With DFT (PBEsol), we obtain for TaMn4Pt (space group F-43m) an E_f of -0.24 eV atom⁻¹. With SevenNet-0 (machine-learned potential), we obtain for KRbGa2Te4 (space group I422, tetragonal) an E_f of -0.72 eV atom⁻¹. With DFT (r2SCAN), we obtain for Hf4Nb4InGa (space group Cmmm, orthorhombic) an E_f of -0.18 eV atom⁻¹. With DFT (LDA), we obtain for Sn2GePb2 (space group R-3m, rhombohedral) an E_f of 0.15 eV atom⁻¹. With DFT (r2SCAN), we obtain for Ta2NbIr (space group Fm-3m, cubic) an E_f of -0.44 eV atom⁻¹. With SCAN, we obtain for SrZn2Ag3 (space group P6/mmm) (remark: doubtful: it includes the strain energy of another functional's geometry) an E_f of -0.22 eV atom⁻¹. With DFT (PBEsol), we obtain for LaRhTe (space group F-43m) an E_f of -1.12 eV atom⁻¹. Calculations on PbSn4SeTe4 (space group I4mm) with PET-OMAD-S (machine-learned potential) yield an E_f of -0.32 eV atom⁻¹. Calculations on LaMoN2 (space group P4/mmm, tetragonal) with RPA@r2SCAN yield an E_f of -1.00 eV atom⁻¹. With optB88-vdW, we obtain for BaPtAs2 (space group P2/m, monoclinic) an E_f of -0.88 eV atom⁻¹. Calculations on Ba4ZnAl (space group P4/mmm, tetragonal) with DFT (r2SCAN) yield an E_f of -0.14 eV atom⁻¹. Calculations on BaIr (space group P63/mmc, hexagonal) with DFT (PBEsol) (remark: doubtful: two programs disagree under PBEsol) yield an E_f of -0.16 eV atom⁻¹.